Compound, Space group, Case, experiment, Theory, Remark, Result
3C-SiC, F-43m, -, hole mass 0.45 m_e (3C), r2SCAN, -, hole effective mass (harmonic mean over directions) 0.465 m_e
LiYSe2, R-3m, -, -, PBEsol, -, hole effective mass (harmonic mean over directions) 0.603 m_e; VRH shear modulus G 28.24 GPa; Hill-averaged Young's modulus 70.21 GPa; c11 99.97 GPa; c12 27.55 GPa
InAlO3, R3m, +1.2% biaxial strain in the (0001) plane, -, PBE, doubtful, hole effective mass (harmonic mean over directions) 1.708 m_e
ordered CaSe0.5S0.5, P4/mmm, -, -, PBEsol, -, hole effective mass (harmonic mean over directions) 0.414 m_e; VRH shear modulus G 37.93 GPa; Hill-averaged Young's modulus 92.93 GPa; highest Gamma-point phonon wavenumber of the calculated cell 224.5 cm-1; mixing energy relative to CaS and CaSe in the Fm-3m structure 16.39 meV atom⁻¹; isotropic Poisson ratio (VRH) 0.225
alpha-GeTe, -, "+2% biaxial strain in the (0001) plane, other dimensions held", "GeTe (R3m): hole mass 0.3 m_e (2e+20 carriers per cm³, density-of-states)", PBE, -, hole effective mass (harmonic mean over directions) 0.275 m_e; E(ε) − E(0) 7.248 meV atom⁻¹; average in-plane stress (σxx + σyy)/2 (tensile > 0) 1.947 GPa
cubic BaF2, Fm-3m, "+3% uniaxial strain along [110], other dimensions held", -, PBEsol, doubtful, hole effective mass (harmonic mean over directions) 4.093 m_e
CdAlGaS4, I-4, -, -, LDA, -, hole effective mass (harmonic mean over directions) 0.463 m_e; mixing energy relative to CdGa2S4 and CdAl2S4 in the I-4 structure 0.544 meV atom⁻¹
ZB InP, -, -, hole mass 0.4 m_e (sphalerite), PBE, -, hole effective mass (harmonic mean over directions) 0.094 m_e